- 6H-SiC, initial space group P63mc: PW91 (remark: doubtful: it includes the strain energy of another functional's geometry) enthalpy of formation -0.29 eV atom⁻¹ [measured: formation enthalpy = -65.2 kJ/mol (6H, 298 K)]